Mg3PtGa (P21/c) by r2SCAN => calculated band gap 0.0 eV
CaLaAu2 (Fm-3m) by r2SCAN => formation energy -0.9 eV per atom
In3Bi (I4/mmm) by r²SCAN+rVV10 => resistivity times mean free path along worst axis 11.6 ×10⁻¹⁶ Ω m²
SrCuSi3 (I4mm) by r2SCAN => nearest neighbours (Cu–Si) 2.42 Å, nearest neighbours (Sr–Si) 3.22 Å
Mg2TiRh2 (Cmmm) by r2SCAN => absorption of a small sphere in water (400 to 700 nm) 16 μm²/μm³, absorption of a small sphere in water (700 to 1350 nm) 4.1 μm²/μm³
C12H32Se2Si4 (P-1) by r²SCAN+rVV10 => nearest neighbours (C–H) 1.09 Å, nearest neighbours (Si–C) 1.88 Å, nearest neighbours (C–Se) 1.96 Å
Zr2NiAs (Amm2) by r2SCAN => states at the Fermi level 0.72 per eV per atom
YbAu3Al7 (R-3c) by r2SCAN => formation energy -0.5 eV per atom
BaSrPdO3 (C2/m) by r²SCAN shifted to the HSE06 gap => refractive index at 589 nm (along c) 2.11, refractive index at 589 nm (perpendicular to the bc plane) 2.37, refractive index at 589 nm (along b) 2.39
Zr4TiSiSb2 (I4/mcm) by r2SCAN => states at the Fermi level 0.68 per eV per atom
AlTa2O6 (P42/mnm) by r2SCAN => field gradient Vzz (Al) -0.91 ×10²¹ V/m², field gradient's asymmetry (Al) 0.52, quadrupole coupling size (Al) 3.22 MHz, highest NQR line (Al) 0.923 MHz, field gradient Vzz (Ta) -7.26 ×10²¹ V/m², field gradient's asymmetry (Ta) 0.67
La2PdGe (Amm2) by r2SCAN => volume 27 Å³ per atom
Hf2Fe3Si (P63/mmc) by r2SCAN => site moments (Hf) -0.45 μB, site moments (Fe) 2.09 μB, site moments (Si) -0.04 μB
Sb2O(SO4)2 (P41212) by r2SCAN => quadrupole coupling size (S) 3.95 MHz, highest NQR line (S) 2.09 MHz
NiRh3Se8 (C2/m) by r²SCAN+rVV10 => absorption of a small sphere in water (400 to 700 nm) 16 μm²/μm³, absorption of a small sphere in water (700 to 1350 nm) 6.2 μm²/μm³
K2CuMnBr6 (I4/m) by HSE06 => sizes of the largest moments within atomic spheres (Mn) 4.45 μB, sizes of the largest moments within atomic spheres (Cu) 0.51 μB
Mg3Al11 (Immm) by r2SCAN => volume 18 Å³ per atom
NiRhP6 (C2/m) by r2SCAN => states at the Fermi level per eV per atom of its element (Ni 3d) 0.87, states at the Fermi level per eV per atom of its element (Rh 4d) 0.32, states at the Fermi level per eV per atom of its element (P 3p) 0.22
La5NiAu2 (Pbam) by r2SCAN => volume 29 Å³ per atom
C3H8Cl5N2NaO2Os (P-1) by HSE06 => calculated band gap 1.8 eV
HfNb3S6 (P6322) by HSE06 => calculated band gap 0.0 eV
MoRh6Zn (P4/mmm) by r2SCAN => width of hyperbolic range 0.00 eV, mean interband ε2 from 800 to 2500 nm 73
CsSnS3 (P-1) by HSE06 => calculated band gap 2.7 eV; vs observed: band gap 2.44 eV (triclinic)
C26H28CoF2N4O10 (P-1) by r²SCAN+rVV10 => magnetic moment 0.0 μB per atom
CaLaRh2 (Fm-3m) by r2SCAN => reflectance (450 nm) 45 %, reflectance (550 nm) 46 %, reflectance (633 nm) 49 %, reflectance (650 nm) 52 %
K4H3Cl (Cmmm) by r²SCAN+rVV10 => mean Bader basin volume (K) 23.6 Å³, mean Bader basin volume (H) 22.5 Å³, mean Bader basin volume (Cl) 36.5 Å³
HfMnAs2 (P-3m1) by r2SCAN => nearest neighbours (Mn–As) 2.63 Å, nearest neighbours (Hf–As) 2.68 Å
ScZrCo (Cm) by r2SCAN => states at the Fermi level per eV per atom of its element (Sc 3d) 0.59, states at the Fermi level per eV per atom of its element (Zr 4d) 0.90, states at the Fermi level per eV per atom of its element (Co 3d) 0.36
Mn2Ni9In (P4/mmm) by r2SCAN => elastic constant (C11) 250 GPa, elastic constant (C12) 144 GPa, elastic constant (C13) 150 GPa, elastic constant (C33) 243 GPa, elastic constant (C44) 126 GPa, elastic constant (C66) 128 GPa
KMnPuSe3 (Cmcm) by r²SCAN+rVV10 => electron mass (along c) 6.6 m_e, electron mass (along a) 7.1 m_e
AsP (P-3m1) by r²SCAN+rVV10 => interband onset 1.79 eV, sunlight absorbed by an opaque piece 68 %, daylight through a 10 nm film 52 %, width of hyperbolic range 0.00 eV, mean interband ε2 from 800 to 2500 nm 0.00
GdScGe2O7 (C2) by r2SCAN => magnetic moment 0.6 μB per atom